| Compound | System | Method | Remark | ΔE_bulk of the parent phase relative to the m-phase (P21/c) [meV per cation] |
|---|---|---|---|---|
| a free-standing (001) film of 8 cation layers cut from polar orthorhombic (Pca21) ZrO2 | polar axis c, bare, faces named by its polarization as cut | r2SCAN+rVV10 | not checked against measurements | 34.8 |
| freestanding HfO₂ membrane with (101) faces and 8 cation layers, derived from the tetragonal P42/nmc polymorph | each surface loses 4 O per 45 Å² cell and gains 2 F per O lost, hkl referred to a 3.6 × 3.6 × 5.2 Å cell | PBEsol on r2SCAN+rVV10 geometries | not checked against measurements | 134.8 |
| substrate-free Hf₀.₅Zr₀.₅O₂ film with a thickness of 4 cation layers, cut parallel to the (001) plane of the polar Pca21 crystal | polar direction c, Hf/Zr/Hf/Zr plane sequence, 1×2 slab cell, O²⁻ addition (positive face) and removal (negative face), 1 of each per 53 Å² cell | HSE06 on r2SCAN+rVV10 geometries | not checked against measurements | 67.1 |